Calculated properties

r2SCAN predicts that iridarsenite (IrAs2) in P21/c has an average distance from the Ir site to its 6 nearest neighbors of 2.475 Å.
r2SCAN+rVV10 predicts that ZrIr₂SSe₅ in Cm, monoclinic has an average distance from the Ir site to its 6 nearest neighbors of 2.472 Å.